Simulation summary

| Compound | Space group | Case | Functional | Remark | Result |
|---|---|---|---|---|---|
| Al₃As₂PO₁₂ | C2 | +1.6% [001] uniaxial strain, lateral dimensions fixed | PBE | - | strain-induced change in total energy 0.591 meV/atom; uniaxial stress (tension positive) 1.195 GPa |
| TaSiC₂ | P3m1 | -0.5% (0001) biaxial strain | PET-OMat-S (machine-learned potential) | - | strain-induced change in total energy 0.686 meV/atom; avg. in-plane stress (+ = tension) -1.820 GPa |
| SnGe3O8 | P2 | +1% uniaxial strain along [001] | optB88-vdW | - | strain-induced change in total energy 0.878 meV/atom; uniaxial stress (tension positive) 2.702 GPa |
| PbGe₇ | Pmm2 | shear strain of +3% between the [100] and [010] directions | PET-OMat-S (machine-learned potential) | - | strain-induced change in total energy 1.678 meV/atom; shear stress 0.670 GPa |
| Al₂SeS | - | 2D sheet, strained +1.5% along both in-plane axes | PET-MAD-S 1.6 (machine-learned potential) | - | strain-induced change in total energy 4.492 meV/atom; average in-plane stress (tensile positive) 1.591 N/m |
| zinc-blende AlP | - | uniaxially strained by +0.8% along [110] | PET-OMAD-S (machine-learned potential) | - | strain-induced change in total energy 0.412 meV/atom; uniaxial stress (tension positive) 0.859 GPa |
| Ni₃Ag₃Sn₂ | P4̄m2 | -3% (110) biaxial strain | PET-OMat-S (machine-learned potential) | - | strain-induced change in total energy 3.840 meV/atom; avg. in-plane stress (+ = tension) -1.165 GPa |
| Fe₉Co₇ | Pm3̄m | -2.4% [110] uniaxial strain, lateral dimensions fixed | MACE-MPA-0 (machine-learned potential) | - | strain-induced change in total energy 8.284 meV/atom; uniaxial stress (tension positive) -9.607 GPa |
| TiCu | P4/nmm | -3% (001) biaxial strain | EAM (force field) | - | strain-induced change in total energy 6.049 meV/atom; avg. in-plane stress (+ = tension) -2.002 GPa |
| Mo2Co2NiSi4 | P3m1 | +3% biaxial strain in the (0001) plane, other dimensions held | PBEsol | - | strain-induced change in total energy 30.91 meV/atom; avg. in-plane stress (+ = tension) 11.42 GPa |
| KCO₂ | Pbam | shear strain of +4.5% between the [010] and [001] directions | PET-OMat-S (machine-learned potential) | - | strain-induced change in total energy 0.630 meV/atom; shear stress 0.312 GPa |
| Ti₅TaAl₂C₄ | P3m1 | -1.2% (0001) biaxial strain | PET-OMat-S (machine-learned potential) | - | strain-induced change in total energy 4.395 meV/atom; avg. in-plane stress (+ = tension) -4.669 GPa |
| Mg2SnSiN4 | I-4 | +4.5% biaxial strain in the (001) plane, other dimensions held | PBEsol | - | strain-induced change in total energy 44.19 meV/atom; avg. in-plane stress (+ = tension) 12.07 GPa |
| LaYLu₂O₆ | Pm | uniaxially strained by -1% along [100] | PBEsol | - | strain-induced change in total energy 0.597 meV/atom; uniaxial stress (tension positive) -1.232 GPa |
| CoWP | Pnma | +1.5% shear strain between [100] and [010] | PBE | - | strain-induced change in total energy 1.249 meV/atom; shear stress 2.171 GPa |
| SnGe6Si | R3m | -1% biaxial strain in the (11-20) plane | PET-OMAD-S (machine-learned potential) | - | strain-induced change in total energy 1.916 meV/atom; avg. in-plane stress (+ = tension) -1.284 GPa |
| NbO | Pm-3m | +1% biaxial strain in the (001) plane | MACE-MPA-0 (machine-learned potential) | - | strain-induced change in total energy 3.865 meV/atom; avg. in-plane stress (+ = tension) 4.739 GPa |
| Sn2GeSeTe2 | P-3m1 | +0.8% biaxial strain in the (0001) plane | PBE | doubtful | strain-induced change in total energy 0.459 meV/atom |
| Ti₅CN₄ | R3̄m | +2% biaxial strain parallel to (0001), zero out-of-plane strain | PET-OMAD-S (machine-learned potential) | - | strain-induced change in total energy 14.28 meV/atom; avg. in-plane stress (+ = tension) 11.36 GPa |
| TiGeSi | Fdd2 | +0.8% (001) biaxial strain | PET-OMat-S (machine-learned potential) | - | strain-induced change in total energy 2.053 meV/atom; avg. in-plane stress (+ = tension) 2.660 GPa |
| Sn₃GeO₈ | P2 | +2% [010] uniaxial strain, lateral dimensions fixed | MACE-MPA-0 (machine-learned potential) | - | strain-induced change in total energy 3.868 meV/atom; uniaxial stress (tension positive) 5.256 GPa |
| InAlAsSb | Pmm2 | +0.5% (001) biaxial strain | PBE | - | strain-induced change in total energy 0.252 meV/atom; avg. in-plane stress (+ = tension) 0.370 GPa |
| BaPbSn₂O₆ | P4/mmm | uniaxially strained by +1% along [100] | SevenNet-l3i5 (machine-learned potential) | - | strain-induced change in total energy 0.941 meV/atom; uniaxial stress (tension positive) 2.070 GPa |
| BaSrMo₂O₆ | P4/mmm | -3.6% (001) biaxial strain | PBE | doubtful | strain-induced change in total energy 47.87 meV/atom |